Simulation summary

crystal, system, theory, remark, separation between the Si under attack and the departing O [Å], Si–O distance (attacked atom to the molecule's O) [Å], internuclear distance r from the transferred H to the O of the attacking molecule [Å], internuclear distance r from the migrating H to the leaving-group O [Å]
OSG (SiCOH) with two methyl groups per three Si atoms (modeled as Si27C18O45H54), "reaction Si-O + CH3OH → Si-OCH3 + H-O of one molecule with one Si-O bond, in the product formed at one typical bond 1.62 Å long, which had 3 O and 1 C around the attacked silicon and 2 Si around the outgoing oxygen at 150° to the bond", r2SCAN+rVV10, the glass is a bond-switching model, 3.47, 1.64, 1.82, 0.97